B2 MgTl / DFT-r2SCAN / modulus of rigidity: 5 GPa / elastic modulus: 14 GPa